Computed values

With DFT-PBEsol, we obtain for a sheet of Ti2Sn2SSe7 a work function of 5.8 eV.